According to r2SCAN, H-type La2Si2O7 [P-1] has a net moment of 0.00 μB per atom.